{"compound": "La2ZnAg7", "space_group": "Amm2", "method": "GGA-PBEsol", "remark": "doubtful: the cell and its end members may not have kept one structure", "energy of mixing ΔE_mix (reference states: LaZn₄ and LaAg₄, both in space group Cmcm) [meV per atom]": -4.184}
{"compound": "AgZn₇La₂", "space_group": "Amm2, No. 38", "method": "r²SCAN", "remark": "doubtful: the cell and its end members may not have kept one structure", "energy of mixing ΔE_mix (reference states: LaZn₄ and LaAg₄, both in space group Cmcm) [meV per atom]": 14.18}
{"compound": "Ag₅Zn₃La₂", "space_group": "C2, No. 5", "method": "GGA-PBEsol", "remark": "doubtful: the cell and its end members may not have kept one structure", "energy of mixing ΔE_mix (reference states: LaZn₄ and LaAg₄, both in space group Cmcm) [meV per atom]": -8.144}